When In₃Ga₄Sb₃As₄ [R3m] (biaxially strained by -1% in the (10-10) plane) is calculated with PET-MAD-S 1.6 (machine-learned potential), the energy relative to the unstrained cell is 1.998 meV/atom and the mean in-plane stress, positive in tension is -1.119 GPa.
When rocksalt InAs [Fm-3m] (external pressure of 2 GPa) is calculated with DFT-r2SCAN, the density of states within about 0.2 eV of the Fermi level is 0.525 states/eV per atom and the mean Fermi velocity is 8.109 10⁵ m/s.
We ran HSE06+BSE on Na₃SbF₆ [R3] and found that its binding energy of the lowest direct exciton is 1.801 eV, its energy of the lowest bright exciton is 3.792 eV and its refractive index at 589 nm with excitons is 1.698.
We ran DFT-PBEsol on SnMoGe₂ [Pmc2₁] and found that its volume is 20.0 Å³ per atom.